Simulation summary

| Formula | Space group | Case | Theory | Result |
|---|---|---|---|---|
| YCoIn5 | P4/mmm | +0.8% uniaxial strain along [001] | BLYP | near-Fermi-level density of states (DOS, window half-width ≈ 0.2 eV) 0.453 states/eV per atom; strain energy 0.294 meV per atom; uniaxial stress σ (positive in tension) 0.450 GPa |
| HfNbMn3Ge4 | Fmm2 | - | r2SCAN meta-GGA | net spin moment 0.7 μB/atom |
| V3Ag2 | I4/mmm | - | WC | computed band gap 0.0 eV |
| Au2Pb | #227 | ε_biax = -0.5% in the (001) plane | EAM (force field) | lowest optical phonon frequency at Γ (imaginary shown as negative) 45.38 cm-1 |